First-principles data

1. amorphous gallium zinc oxide with an atomic Ga:Zn ratio of 1:5, 19 O atoms (those within 4 Å of the defect) at an O vacancy holding two H (charge 0; as two H on metals; the missing O was bonded to 1 Ga and 3 Zn; nearest metals Ga at 1.6 Å, Zn at 2.1 Å, Zn at 2.2 Å, Zn at 3.0 Å and Zn at 3.5 Å): DFT-r2SCAN (remark: not checked against measurements; a learned potential made the glass; includes a lasting rearrangement of the glass) average initial-state O 1s core-level binding energy shift relative to the same atoms in the defect-free structure -0.07 eV
2. amorphous In-Ga-Zn oxide (In:Ga:Zn = 10:1:1), 13 O atoms (those within 4 Å of the defect) at an O vacancy holding one H (charge +1; as H on metal; the missing O was bonded to 3 In and 1 Ga; nearest metals Ga at 1.9 Å, In at 2.3 Å, In at 2.5 Å, In at 2.8 Å and In at 3.5 Å): DFT-r2SCAN (remark: not checked against measurements; a learned potential made the glass; without the cell's charged background, about 0.2 eV higher per unit of positive charge) average initial-state O 1s core-level binding energy shift relative to the same atoms in the defect-free structure 0.15 eV
3. amorphous indium gallium oxide with an atomic In:Ga ratio of 3:1, 14 non-hydroxyl O atoms (those within 4 Å of the defect) at interstitial H (charge +1; as a hydroxyl; nearest metals Ga at 2.5 Å, In at 2.5 Å, Ga at 2.7 Å, In at 2.7 Å and Ga at 3.0 Å): DFT-r2SCAN (remark: not checked against measurements; a learned potential made the glass; includes a lasting rearrangement of the glass; without the cell's charged background, about 0.2 eV higher per unit of positive charge) average initial-state O 1s core-level binding energy shift relative to the same atoms in the defect-free structure 0.04 eV
4. amorphous indium gallium oxide with an atomic In:Ga ratio of 1:2, 108 O atoms, quenched, defect-free, sample ID 5: DFT-r2SCAN (remark: not checked against measurements; a learned potential made the glass) site-averaged O 1s binding energy shift ΔEB without final-state effects for the 3 atoms with a first coordination shell of 1 In and 3 Ga, relative to the overall O average 0.10 eV
5. amorphous oxide with a metal composition of In:Ga:Zn = 1:2:1, 99 O atoms, quenched, defect-free, sample ID 5: DFT-r2SCAN (remark: not checked against measurements; a learned potential made the glass) mean O 1s core-level binding-energy shift for the 4 sites with 2 In, 1 Ga and 1 Zn nearest neighbors (initial state, relative to the mean of all O sites) -0.27 eV, site-averaged O 1s binding energy shift ΔEB without final-state effects for the 3 atoms with a first coordination shell of 2 In and 1 Zn, relative to the overall O average -0.59 eV, site-averaged O 1s binding energy shift ΔEB without final-state effects for the 19 atoms with a first coordination shell of 1 In and 2 Ga, relative to the overall O average 0.15 eV, mean O 1s core-level binding-energy shift for the 5 sites with 1 In, 2 Ga and 1 Zn nearest neighbors (initial state, relative to the mean of all O sites) 0.19 eV, mean O 1s core-level binding-energy shift for the 14 sites with 1 In, 1 Ga and 1 Zn nearest neighbors (initial state, relative to the mean of all O sites) -0.24 eV, mean O 1s core-level binding-energy shift for the 7 sites with 1 In, 1 Ga and 2 Zn nearest neighbors (initial state, relative to the mean of all O sites) 0.00 eV
6. amorphous gallium zinc oxide with an atomic Ga:Zn ratio of 1:1, 11 non-hydroxyl O atoms (those within 4 Å of the defect) at interstitial H (charge +1; as a hydroxyl; nearest metals Ga at 2.4 Å, Zn at 2.6 Å, Ga at 3.2 Å, Zn at 3.4 Å and Zn at 3.6 Å): DFT-r2SCAN (remark: not checked against measurements; a learned potential made the glass; includes a lasting rearrangement of the glass; without the cell's charged background, about 0.2 eV higher per unit of positive charge) average initial-state O 1s core-level binding energy shift relative to the same atoms in the defect-free structure 0.02 eV
7. amorphous gallium zinc oxide with an atomic Ga:Zn ratio of 2:1, 13 O atoms (those within 4 Å of the defect) at interstitial H (charge -1; as H on metal; nearest metals Ga at 1.5 Å, Zn at 2.4 Å, Ga at 2.5 Å, Ga at 2.9 Å and Ga at 3.3 Å): DFT-r2SCAN (remark: not checked against measurements; a learned potential made the glass; usually not the lowest form at this charge; without the cell's charged background, about 0.2 eV higher per unit of positive charge) average initial-state O 1s core-level binding energy shift relative to the same atoms in the defect-free structure -0.05 eV
8. amorphous In-Ga oxide (In:Ga = 1:1), 14 O atoms (those within 4 Å of the defect) at an O vacancy (charge +2; the missing O was bonded to 1 In and 2 Ga; nearest metals Ga at 2.1 Å, In at 2.3 Å, Ga at 2.4 Å, Ga at 3.0 Å and In at 3.5 Å): DFT-r2SCAN (remark: not checked against measurements; a learned potential made the glass; without the cell's charged background, about 0.2 eV higher per unit of positive charge) average initial-state O 1s core-level binding energy shift relative to the same atoms in the defect-free structure 0.32 eV